Computed values

Formula	Space group	Theory	Quadrupole coupling size (Sr) [MHz]	Highest NQR line (Sr) [MHz]	Field gradient Vzz (Tc) [×10²¹ V/m²]	Field gradient's asymmetry (Tc)	Quadrupole coupling size (Tc) [MHz]	Highest NQR line (Tc) [MHz]
BaSrTcO4	I4mm	r²SCAN	16.9	2.82	-2.22	0.01	6.91	1.15